Q: What does HSE12s+SOC give for Cu4SnP10 (space group R3m, #160)?
A: The calculated Eg is 1.05 eV.

Task: estimate the DFT-r2SCAN result for YScCuNi (space group F-43m).
Answer: EPC constant λ 0.557 and electron MFP at 300 K 3.973 nm